{"formula": "SrSbS2F", "sg": "P-1", "case": "S-on-F antisite defect, site 2i at 0.0 0.25 1.0", "xc": "r2SCAN+rVV10 with HSE06 band edges", "remark": "further charges may be stable", "ZPL (h⁺ capture at q = -1) [eV]": 1.38, "dFC (hole capture, initial charge state -1) [eV]": 0.43, "average phonon energy ⟨ħω⟩ for hole trapping at a defect of charge -1 [meV]": 26, "lower bound on the Huang–Rhys factor S for hole capture in charge state -1": 16.9, "classical hole capture barrier (q = -1) [eV]": 0.52, "emission maximum assuming radiative hole capture by a center of charge -1 [eV]": 0.95}
{"formula": "hafnium zirconate", "sg": "Pc", "case": "pair made of La replacing Zr and Mg replacing Hf, an ordered alloy", "xc": "PBE0", "remark": "the host may rearrange around La_Zr–Mg_Hf(-1); the host may rearrange around Mg_Hf(0)", "association energy (energy released on pairing) for La(Zr)[−] + Mg(Hf)[0] ⇌ (La(Zr)–Mg(Hf))[−] [eV]": 1.05}